| Formula | Symmetry | System | Method | Square root of the one-axis MSD of gold atoms at 298 K calculated with the r²SCAN functional [Å] |
|---|---|---|---|---|
| Ba3Sr3Au4Al4O10 | R3 | element: Au | r2SCAN, harmonic | 0.142 |